Simulation summary

According to r2SCAN+SOC, a tetragonal RhCu₃(100) slab (space group I4/mmm) (3.7-Å-thick slab) has a γ_surf of 1.9 J m⁻².
At the r²SCAN level, the (110) surface of Zr2Al3 (space group P4/m) (4.7 Å film) shows a γ_surf of 2.1 J m⁻².
At the PET-OMAD-S (machine-learned potential) level, a (010) slab of monoclinic bismuth tantalate (BiTaO₄) (space group Cm) (3.9-Å-thick slab) shows a γ_surf of 0.5 J m⁻².
According to PBEsol, the (100) surface of Sr2CuOsO6 (space group I4/m) (5.3 Å film) has a γ_surf of 0.6 J m⁻².
According to LDA, a hexagonal SrPtSb(11-20) slab (space group P-6m2) (9.0-Å-thick slab) (remark: doubtful: it includes the strain energy of another functional's geometry) has a γ_surf of 1.0 J m⁻².
According to HSE06, a (0001) slab of hexagonal beryllium oxide (BeO) (space group P6₃/m) (8.3-Å-thick slab) has a γ_surf of 1.2 J m⁻².
At the r²SCAN level, the (110) surface of chalcopyrite GaAlAs2 (space group I-42d) (18.0 Å film) shows a γ_surf of 0.8 J m⁻².
At the PBEsol level, a triclinic RuAgO₄(010) slab (space group P-1) (4.8-Å-thick slab) shows a γ_surf of 0.4 J m⁻².
At the HSE06 level, a rhombohedral Zr₂AlN(11-20) slab (space group R-3m) (6.4-Å-thick slab) (remark: doubtful: it includes the strain energy of another functional's geometry) shows a γ_surf of 1.9 J m⁻².
At the optB86b-vdW level, the (100) surface of TaMoSi (space group Pnma) (10.2 Å film) (remark: doubtful: it includes the strain energy of another functional's geometry) shows a γ_surf of 3.3 J m⁻².
According to PBEsol, a trigonal TaNbCN(11-20) slab (space group P3m1) (8.9-Å-thick slab) has a γ_surf of 3.0 J m⁻².
According to r2SCAN+SOC, a trigonal NbWSi₂C₄(11-20) slab (space group P3m1) (6.3-Å-thick slab) (remark: doubtful: it includes the strain energy of another functional's geometry) has a γ_surf of 2.0 J m⁻².
According to HISS, an orthorhombic WNiSi(001) slab (space group Pnma) (13.9-Å-thick slab) (remark: doubtful: it includes the strain energy of another functional's geometry) has a γ_surf of 3.1 J m⁻².
According to r²SCAN, a hexagonal ZrCu₃(10-10) slab (space group P6₃/mmc) (9.7-Å-thick slab) has a γ_surf of 1.5 J m⁻².
At the PET-OMat-S (machine-learned potential) level, an orthorhombic BaMg₂Ga₆(100) slab (space group Immm) (4.3-Å-thick slab) shows a γ_surf of 0.5 J m⁻².
At the optB88-vdW level, a (100) slab of monoclinic zirconium disulfide (ZrS₂) (space group P2₁/m) (19.2-Å-thick slab) (remark: doubtful: it includes the strain energy of another functional's geometry) shows a γ_surf of 0.4 J m⁻².
At the HISS level, a tetragonal MgCoGe(100) slab (space group P4/nmm) (17.3-Å-thick slab) (remark: doubtful: it includes the strain energy of another functional's geometry) shows a γ_surf of 1.7 J m⁻².
According to PBEsol, a rhombohedral FeCo₂Ni(11-20) slab (space group R3m) (4.9-Å-thick slab) has a γ_surf of 2.8 J m⁻².
At the r2SCAN+rVV10 level, a cubic MoCoGa(110) slab (space group F-43m) (7.9-Å-thick slab) shows a γ_surf of 3.0 J m⁻².
At the HSE06 level, the (010) surface of Mn2Rh3Si (space group Cmmm) (6.3 Å film) (remark: doubtful: it includes the strain energy of another functional's geometry) shows a γ_surf of 2.0 J m⁻².
According to r²SCAN, a rhombohedral Mo₂GaC(11-20) slab (space group R3m) (6.0-Å-thick slab) has a γ_surf of 2.4 J m⁻².
According to AM05, a tetragonal NiAuIn₄(101) slab (space group P4/mmm) (3.7-Å-thick slab) (remark: doubtful: it includes the strain energy of another functional's geometry) has a γ_surf of 0.8 J m⁻².
According to PBEsol, a monoclinic Ti₂V₂C₃(001) slab (space group C2/m) (9.9-Å-thick slab) has a γ_surf of 2.6 J m⁻².
At the r²SCAN level, an orthorhombic ZrPdIn₂(001) slab (space group Cmcm) (10.4-Å-thick slab) shows a γ_surf of 1.5 J m⁻².